Simulation summary

According to HSE06 + a hydrogenic model with r2SCAN's band mass, interstitial Na in MgZn3Se4 [P-43m] (an ordered alloy) (remark: a lower state may be missing; the host's gap may be too narrow; this method missed its lab check) has a charge-state transition level (+1/0) referenced to the VBM of 2.61 eV and a charge-state transition level (+1/0) under the CBM of 0.03 eV. According to PBEsol on r2SCAN geometries, Ga_i in Si-rich a-SiN:H with 13 at.% H (lowest-energy site per supercell, averaged over supercells) (remark: not checked against measurements; the glass is a bond-switching model) has a charge-state transition level (+1/0) referenced to the VBM of 1.56 eV. According to HISS, Hf at the In position neighboring a missing Ga atom in InGaZnO4 (IGZO) [P2/m, No. 10] (ordered cation arrangement, at the In site with 6 O nearest neighbours, mean distance 2.19 Å, net magnetization 3 μB in charge state +3 and 2 μB in charge state +2) (remark: the same atoms are lower as another defect; the spin is unsure; an unsure charge correction; this method missed its lab check) has a charge-state transition level (+3/+2) referenced to the VBM of 1.04 eV and a charge-state transition level (+3/+2) under the CBM of 3.00 eV. According to DFT (r2SCAN), Be at the Si position neighboring N at the C position in 4H-silicon carbide (most stable geometry for each charge state) (remark: not checked against measurements) has a charge-state transition level (0/-1) referenced to the VBM of 0.29 eV, a linear pressure coefficient of ε(0/-1) − E_VBM of 1 meV/GPa and a pressure coefficient of the (0/-1) transition level relative to the conduction band, as depth below the CBM of 1 meV/GPa. According to hybrid DFT (HSE06), Co at the Hf position in HfZrO4 (HZO) [Cmmm, No. 65] (remark: less sure for a partly filled d or f shell; a charge may not be stable; the carriers may be the host's own; the host's gap may be too narrow; this method missed its lab check) has a charge-state transition level (+3/+2) referenced to the VBM of 0.27 eV and a charge-state transition level (+3/+2) under the CBM of 5.09 eV. According to r2SCAN+rVV10+SOC, free-standing BiOCl monolayer with an Au adatom (remark: depends on the cell's size; the same atoms are lower as another defect; one charge is never the lowest in HSE06 (negative U); such values missed their lab check) has a charge-state transition level (0/-1) referenced to the VBM of 2.51 eV, a charge-state transition level (0/-1) under the CBM of 0.34 eV and a defect level ε(0/-1) with respect to the vacuum level of -5.23 eV. According to DFT (r2SCAN), Mn on Al's site in wurtzite AlN [P63mc] (net spin 2 μB at charge +2 and 3 μB at charge +1) (remark: this method missed its lab check) has a charge-state transition level (+2/+1) referenced to the VBM of 0.60 eV and a charge-state transition level (+2/+1) under the CBM of 4.30 eV. According to hybrid DFT (HSE06), C at the O position in α-alumina (spin-polarized, total moment 1 μB at charge state +5 and 0 μB at charge state +4, not the lowest-energy structure but a metastable one at charge state +4) (remark: it has rearranged away from the named sites; one charge is never the lowest (negative U); the same atoms are lower as another defect; an unsure charge correction) has a charge-state transition level (+5/+4) referenced to the VBM of 0.63 eV and a charge-state transition level (+5/+4) under the CBM of 7.48 eV. At the hybrid DFT (HSE06) level, Cu at the Mg position in MgZnSe2 [P-4m2, No. 115] (alloy with an ordered atomic arrangement) (remark: less sure for a partly filled d or f shell; the host's gap may be too narrow; this method missed its lab check) shows a charge-state transition level (0/-1) referenced to the VBM of 1.10 eV and a charge-state transition level (0/-1) under the CBM of 1.84 eV. According to hybrid DFT (HSE06), interstitial Fe in InAlP2 [P-4m2, No. 115] (remark: a lower state may be missing; less sure for a partly filled d or f shell; this method missed its lab check) has a charge-state transition level (+2/+1) referenced to the VBM of 0.76 eV, a charge-state transition level (+2/+1) under the CBM of 1.50 eV, a charge-state transition level (+1/0) referenced to the VBM of 1.95 eV and a charge-state transition level (+1/0) under the CBM of 0.32 eV. At the DD-RSH-CAM level, Ce at the Al position in Al7BN8 [Cm, No. 8] (ordered-alloy cell, site 4b, N coordination number 4, mean interatomic distance to these N atoms 1.90 Å) (remark: less sure for a partly filled d or f shell; a charge may not be stable; not checked against measurements) shows a charge-state transition level (0/-1) referenced to the VBM of 4.98 eV and a charge-state transition level (0/-1) under the CBM of 0.92 eV. According to hybrid DFT (HSE06), Mg at the C position in Si2CN4 (silicon carbodiimide nitride) [Aea2, No. 41] (remark: a charge may not be stable; the carriers may be the host's own; the host's gap may be too narrow) has a charge-state transition level (+4/+3) referenced to the VBM of 0.20 eV and a charge-state transition level (+4/+3) under the CBM of 5.58 eV. At the rev-vdW-DF2 level, Nb on Sn's site in free-standing monolayer 1T-SnS2 (remark: such values missed their lab check) shows a charge-state transition level (+1/0) referenced to the VBM of 0.75 eV, a charge-state transition level (+1/0) under the CBM of 0.74 eV, a defect level ε(+1/0) with respect to the vacuum level of -6.20 eV, a charge-state transition level (0/-1) referenced to the VBM of 1.46 eV, a charge-state transition level (0/-1) under the CBM of 0.02 eV and a defect level ε(0/-1) with respect to the vacuum level of -5.48 eV. At the dielectric-dependent range-separated hybrid r2SCAN level, the F-on-Se substitutional defect in suspended monolayer 2H-WSe2 subjected to 2% equibiaxial tension (remark: a charge is only barely stable; such values missed their lab check) shows a charge-state transition level (0/-1) referenced to the VBM of 2.29 eV, a charge-state transition level (0/-1) under the CBM of 0.00 eV and a defect level ε(0/-1) with respect to the vacuum level of -3.56 eV. According to DFT (r2SCAN), B at the Ga position neighboring Li at the Ga position in wurtzite gallium nitride (spin-polarized, total moment 1 μB at charge state +1 and 0 μB at charge state 0, not the lowest-energy structure but a metastable one at charge state +1) (remark: the same atoms are lower as another defect; the spin is unsure; one charge would lose its carrier to a band; this method missed its lab check) has a charge-state transition level (+1/0) referenced to the VBM of -0.08 eV and a charge-state transition level (+1/0) under the CBM of 2.44 eV. According to DD-RSH-CAM, Li at the Mg position in MgO (magnesium oxide) [Fm-3m, No. 225] (remark: the carriers may be the host's own; a charge may not be stable; the host's gap may be too wide; this method missed its lab check) has a charge-state transition level (+1/0) referenced to the VBM of 1.44 eV. At the DFT (r2SCAN) level, interstitial H next to interstitial O in monoclinic HfO2 [P21/c] (net spin 1 μB at charge -2 and 0 μB at charge -3, in a metastable form at charge -2) (remark: one charge is never the lowest (negative U); the pair isn't bound at some charges; this method missed its lab check) shows a charge-state transition level (-2/-3) referenced to the VBM of 2.11 eV and a charge-state transition level (-2/-3) under the CBM of 2.48 eV. At the r2SCAN with HSE06 band edges level, interstitial Cu in luzonite Ga3AlAs4 (alloy with an ordered atomic arrangement) (remark: a lower state may be missing; the guest may have taken a host atom's site; less sure for a partly filled d or f shell) shows a charge-state transition level (+1/-1) referenced to the VBM of 1.48 eV and a charge-state transition level (+1/-1) under the CBM of 0.19 eV. According to hybrid DFT (HSE06), interstitial C in Ge4SeS3 [P-1, No. 2] (alloy with an ordered atomic arrangement) (remark: a lower state may be missing; a charge may not be stable; this method missed its lab check) has a charge-state transition level (+2/+1) referenced to the VBM of 0.38 eV, a charge-state transition level (+2/+1) under the CBM of 1.26 eV, a charge-state transition level (+1/0) referenced to the VBM of 0.41 eV and a charge-state transition level (+1/0) under the CBM of 1.23 eV. According to DD-r2SCAN, B at the Si position neighboring antisite N on the O sublattice in sinoite (disilicon dinitride oxide) (most stable geometry for each charge state) (remark: not checked against measurements) has a charge-state transition level (0/-1) referenced to the VBM of 2.74 eV, a linear pressure coefficient of ε(0/-1) − E_VBM of 11 meV/GPa and a pressure coefficient of the (0/-1) transition level relative to the conduction band, as depth below the CBM of 52 meV/GPa. According to DD-RSH-CAM, Br on O's site in ferroelectric LiTaO3 [R3c] (remark: an unsure finite-size correction; this method missed its lab check) has a charge-state transition level (+5/+3) referenced to the VBM of 2.05 eV and a charge-state transition level (+5/+3) under the CBM of 4.49 eV. According to r2SCAN+rVV10 with HSE06 band edges, interstitial Ti in 1T-HfS2 [P-3m1] (remark: a lower state may be missing; not converged with the cell's size; less sure for a partly filled d or f shell; a charge may not be stable; the guest may have taken a host atom's site) has a charge-state transition level (+4/+3) referenced to the VBM of 0.67 eV and a charge-state transition level (+4/+3) under the CBM of 1.18 eV. At the DFT (r2SCAN) level, an Au substitutional neighboring a N substitutional in diamond cubic silicon (most stable geometry for each charge state) (remark: the spin is unsure) shows a charge-state transition level (0/-1) referenced to the VBM of 0.54 eV, a linear pressure coefficient of ε(0/-1) − E_VBM of 0 meV/GPa and a pressure coefficient of the (0/-1) transition level relative to the conduction band, as depth below the CBM of -17 meV/GPa. At the hybrid DFT (HSE06) level, Al at the Zr position neighboring C at the O position in monoclinic zirconia (most stable geometry for each charge state) (remark: not checked against measurements) shows a charge-state transition level (+2/+1) referenced to the VBM of 3.29 eV, a linear pressure coefficient of ε(+2/+1) − E_VBM of -12 meV/GPa and a pressure coefficient of the (+2/+1) transition level relative to the conduction band, as depth below the CBM of 8 meV/GPa.